With r2SCAN+rVV10, we obtain for K$_3$Np$_3$S$_8$Sn in R$\bar{3}$m a magnetic moment on the neptunium atom of 3.49 Bohr magnetons. With r²SCAN, we obtain for Mn2Ni3Pd3 in Pmmm a magnetic moment on the manganese atom of 3.89 Bohr magnetons.